First-principles data

Within RPBE, an ordered alloy with B substituting for 1 of 32 Si atoms in Si (No. 227) (Si<sub>31</sub>B (I-43m), uncharged cell, stretched in the [111] direction with all other strains free to relax) (remark: not checked against measurements; earlier instabilities weren't tested) is found to have a change in the ideal tensile strength from the pure host's of 2.7 %.
An ordered alloy with C substituting for 1 of 8 Ga atoms in GaAs (No. 216) (Ga<sub>7</sub>CAs<sub>8</sub> (F-43m), uncharged cell, stretched in the [111] direction with all other strains free to relax) was studied in RPBE (remark: not checked against measurements; the functionals may not fail in the same way; earlier instabilities weren't tested), where its change in the ideal tensile strength from the pure host's equals -51.6 %.